Simulation summary

formula	symmetry	method	result
monoclinic Ag1 Al2 Cl7	No. 9	r2SCAN+rVV10	lowest optical phonon frequency at Γ 27 1/cm; ω_max(Γ) without LO-TO splitting 563 1/cm
triclinic Br1 Cl5 Pt3	No. 1	r2SCAN+rVV10	lowest optical phonon frequency at Γ 49 1/cm; ω_max(Γ) without LO-TO splitting 358 1/cm
SrPb3S4	Pm-3m	r2SCAN+rVV10	lowest optical phonon frequency at Γ 40 1/cm; highest phonon frequency at Γ with the non-analytical term correction 249 1/cm
monoclinic C2 F2 O6 Pb3	No. 5	r2SCAN+rVV10	lowest optical phonon frequency at Γ 41 1/cm; highest phonon frequency at Γ with the non-analytical term correction 1512 1/cm
MgCN2	R-3m	r2SCAN+rVV10	lowest optical phonon frequency at Γ 263 1/cm; highest phonon frequency at Γ with the non-analytical term correction 2286 1/cm
rhombohedral perovskite CsGeI3	-	r2SCAN+rVV10	lowest optical phonon frequency at Γ 32 1/cm; highest phonon frequency at Γ with the non-analytical term correction 169 1/cm
orthorhombic Al1 Cl1 O1	No. 59	r2SCAN+rVV10	lowest optical phonon frequency at Γ 126 1/cm; highest phonon frequency at Γ with the non-analytical term correction 819 1/cm
rhombohedral Ca2 Ge1 O6 Ti1	No. 148	lattice dynamics at Γ (perturbation theory in HSE06, with r2SCAN's k-mesh correction)	lowest optical phonon frequency at Γ 40 1/cm; ω_max(Γ) without LO-TO splitting 851 1/cm
tetragonal Br1 Hg1	No. 139	r2SCAN+rVV10	lowest optical phonon frequency at Γ 37 1/cm; highest phonon frequency at Γ with the non-analytical term correction 209 1/cm
hexagonal O7 Th1 V2	No. 194	r²SCAN	lowest optical phonon frequency at Γ 19 1/cm; ω_max(Γ) without LO-TO splitting 1007 1/cm
tetragonal Bi3 I1 O4	No. 123	r2SCAN+D4	lowest optical phonon frequency at Γ 56 1/cm; highest phonon frequency at Γ with the non-analytical term correction 498 1/cm
NaCu3S2	C2/m	r2SCAN+rVV10	lowest optical phonon frequency at Γ 21 1/cm; highest phonon frequency at Γ with the non-analytical term correction 331 1/cm
Cs2Ca2BrCl5	I422	r2SCAN+rVV10	lowest optical phonon frequency at Γ 33 1/cm; ω_max(Γ) without LO-TO splitting 275 1/cm
VO2F	P21/c	r2SCAN+rVV10	lowest optical phonon frequency at Γ 93 1/cm; highest phonon frequency at Γ with the non-analytical term correction 1034 1/cm
Cs3TlV2O6F2	P-3m1	r2SCAN+rVV10	lowest optical phonon frequency at Γ -24 1/cm; ω_max(Γ) without LO-TO splitting 914 1/cm
triclinic H3 I1 O2	No. 2	r2SCAN+D4	lowest optical phonon frequency at Γ 32 1/cm; highest phonon frequency at Γ with the non-analytical term correction 3710 1/cm